Simulation summary

Within GGA-PBE, monoclinic Ba₂P₇Cl (P2₁/m) is found to have a ρ of 3.34 g cm⁻³, an energy relative to competing phases of 1 meV per atom and a cohesive energy of 3.81 eV atom⁻¹.
Within GGA-PBE, ErFe3(BO3)4 (R32) is found to have a ρ of 4.65 g cm⁻³ and an energy relative to competing phases of 61 meV per atom.
Within r²SCAN, hexagonal CuCaSr (P6̄2m) is found to have a net magnetic moment μ of 0.00 μB/atom.
triclinic GeS₂OF₆ (P1) was studied in r²SCAN+D4, where its ρ equals 2.77 g cm⁻³ and its energy relative to competing phases equals 167 meV per atom.
Within HSE, hexagonal SnNaP (P6₃mc) is found to have a computed minimum direct band gap of 1.70 eV.
Within GGA-PBE, stannite SnMnCu₂Se₄ is found to have a net magnetic moment μ of 0.00 μB/atom.
Within r²SCAN+D3, triclinic S₂O₃F₄ (P1) is found to have a ρ of 2.54 g cm⁻³.
Within r²SCAN, CuCrO4 (I-4) (element: Li) is found to have an average binding energy E_b of Li in the voids of the host lattice of 3.49 eV atom⁻¹, an average open-circuit voltage (OCV) for Li insertion of 3.49 V, a relative volume change on filling with lithium of 15.6 %, an energy above the convex hull of competing phases when fully loaded with lithium of 67 meV per atom and a V_avg for Li intercalation of 3.49 V.
triclinic Ti₅Ca₂O₁₂ (P1̄) was studied in r²SCAN, where its average volume per atom equals 11.0 A^3/atom.
Within an optimally tuned hybrid (PBE-based), tetragonal In₂MgTe₄ (I4̄) is found to have an optimally tuned short-range exact-exchange fraction of 32.6 % and a Wannier spread Ω of the orbital used for tuning of 3.09 Å².
tetragonal RhBaSi (P4/nmm) was studied in anisotropic Eliashberg theory in PBEsol, where its anisotropic Eliashberg T_c equals 0.0 K.
orthorhombic OsMg₂LiH₅ (Cmc2₁) was studied in r²SCAN, where its heat of formation equals -0.31 eV atom⁻¹.
Within HSE, Mg2ScRuO6 (P1) is found to have a HSE06 band gap of 2.55 eV.
Within r²SCAN, trigonal Cd₂SrAs₂ (P3̄m1) is found to have a ρ of 5.94 g cm⁻³, an energy relative to competing phases of -92 meV per atom and a cohesive energy of 2.72 eV atom⁻¹.
Within r²SCAN, LuCuSn (F-43m) is found to have a net magnetic moment μ of 0.00 μB/atom.
Within HSE06+D3, rhombohedral SnRbF₃ (R3m) is found to have a computed VBM–CBM gap of 4.49 eV.